First-principles data

[r2SCAN] tantalum carbide Ta₄C₃ (No. 166), (011̄8) surface: surface energy = 2.68 J/m2
[r2SCAN] vanadium iron boride V₁₂Fe₅B₂ (No. 38): net magnetic moment = 0.15 μB/atom
[r2SCAN] Au₂BaCu₂Ni₂Sn₂Zn (No. 44): formation energy = -0.33 eV/atom
[r2SCAN] H₂Hf₃Mg₂N₈Ta₂ (No. 166): formation energy = -1.35 eV/atom
[r2SCAN] Cu-Au-Al compound Cu₂Au₅Al (No. 55), (041) surface: surface energy = 1.01 J/m2
[PBEsol] Fe-Co-In compound Fe₃Co₄In (No. 229): formation energy = 0.11 eV/atom
[r²SCAN+U] gallium titanium oxide Ga₃TiO₆ (No. 12): largest atomic moment = 0.64 μB, magnetisation = 0.00 T, lead of parallel spins over the best other order = -112 meV per magnetic atom
[PBEsol+DMFT at 600 K with U = 5.6 eV and a fixed double counting] CaNiN (P42/mmc), u: 5.6, double counting: fixed, bands: pbesol, kelvin: 600: magnetic ions' share of the states at the poorer edge of the gap by DMFT, taken as 0 if there is no gap or a wide band sets it = 0.00 %
[r²SCAN+rVV10] Na2BeS2 (Ibam): formation energy = -1.29 eV/atom
[r2SCAN] aluminum titanium nitride AlTi₂N₃ (No. 156): density = 4.66 g/cm³, energy above competing phases = 31 meV/atom, cohesive energy = 6.36 eV/atom, states at Fermi level = 0.28 per eV per atom
[r2SCAN] protactinium gallium silicide Pa₆GaSi (No. 225): calculated band gap = 0.00 eV
[r²SCAN+U] NiO₈Se₂Sr (No. 148) (remark: the magnetic order is undecided): net magnetic moment = 0.17 μB/atom